Computed values

Formula; Functional; Total energy change from the initial state [eV]
Si: the Si(001) surface with 1 P and 1 H added, structure 347be5; DFT-r2SCAN; -0.65
HfO2: polar orthorhombic HfO2 with 1 La, 1 O and 1 Ta added, and 2 Hf removed, in charge state −2, structure fc5a81; PBEsol; 0.48
MgO: MgO with 2 B, 1 C and 2 O added, and 2 Mg removed, structure 73b293; DFT-r2SCAN; -12.38
SiC: 4H-SiC with 3 C removed, structure 284ddf; PBEsol; -0.77